formula & space group & case & theory & remark & result \\
\hline
Nb4Ru8LiIn3 & Pm-3m, #221 & - & r2SCAN & - & density of states within about 0.4 eV of the Fermi level 0.556 states/eV per atom; energy of mixing from NbRu2Li and NbRu2In in the Fm-3m structure 16.24 meV/atom \\
Pt4Ni3Ga & C2/m & neutral Ni vacancy (next to 4 Ni and 8 Pt), 32-atom cell & r2SCAN & - & density of states within about 0.4 eV of the Fermi level 0.817 states/eV per atom; spin polarisation near the Fermi level -52.25 %; net spin moment of the cell 12.38 μB; largest spin moment on one atom 0.938 μB \\
AuAg15In4 & P4/mmm, #123 & - & r2SCAN+D3(BJ)-ATM+SOC & - & density of states within about 0.4 eV of the Fermi level 0.292 states/eV per atom \\
BaZnIn3 & I4mm, #107 & neutral Ba monovacancy (V_Ba), 25-atom cell & LDA & - & density of states within about 0.4 eV of the Fermi level 0.418 states/eV per atom \\
La2CoPd3Ge4 & P4mm & Ca substituting for La (18-fold site), 1 in 8 & r2SCAN & - & density of states within about 0.4 eV of the Fermi level 0.620 states/eV per atom \\
Hf3Ta2NbC6 & P3m1 & Sc substituting for Hf (site 2 of 3), 1 in 9 & r2SCAN & - & density of states within about 0.4 eV of the Fermi level 0.237 states/eV per atom \\
Sr3Pd3Si & P-1, #2 & neutral Si interstitial (Si_i), 28-atom cell & TASK & - & density of states within about 0.4 eV of the Fermi level 0.401 states/eV per atom \\
SrMg4AgZn2 & R-3m, #166 & In-for-Ag substitution (In_Ag), 1 in 4 & HSE06 & - & density of states within about 0.4 eV of the Fermi level 0.375 states/eV per atom \\
Pt2SnSb3 & Pm, #6 & Pb-for-Sb substitution (Pb_Sb) (site 3 of 3), 4.17% Pb & r2SCAN & - & density of states within about 0.4 eV of the Fermi level 0.267 states/eV per atom \\
WMnPd14 & P4/mmm, #123 & neutral Pd monovacancy (V_Pd) (site 4 of 5), 32-atom cell & r2SCAN & - & density of states within about 0.4 eV of the Fermi level 0.926 states/eV per atom; spin polarisation near the Fermi level -1.81 %; net spin moment of the cell 8.935 μB; largest spin moment on one atom 4.229 μB \\
InGa7 & I4/mmm, #139 & - & r2SCAN & - & density of states within about 0.4 eV of the Fermi level 0.378 states/eV per atom \\
rhombohedral nickel carbide & - & Re-for-Ni substitution (Re_Ni), 1 in 24 & HISS & - & density of states within about 0.4 eV of the Fermi level 0.288 states/eV per atom \\
Sr2Ag4SnGe3 & P-4m2 & neutral Ge vacancy (5-fold site), 30-atom cell & HSEsol & - & density of states within about 0.4 eV of the Fermi level 0.372 states/eV per atom \\
RbCoO6I & P312, #149 & - & PBEsol & - & density of states within about 0.4 eV of the Fermi level 0.413 states/eV per atom; spin polarisation near the Fermi level -73.62 %; largest spin moment on one atom 0.686 μB \\
Ca2ScPt4Si3 & C222, #21 & neutral Ca monovacancy (V_Ca), 30-atom cell & MS0 & doubtful: the average over energy may be far from the value at the Fermi level itself, and can even change the other way & density of states within about 0.4 eV of the Fermi level 0.530 states/eV per atom \\
Mg4PtSi2 & R-3m, #166 & Ag-for-Pt substitution (Ag_Pt), 1 in 4 & HSEsol & - & density of states within about 0.4 eV of the Fermi level 0.276 states/eV per atom \\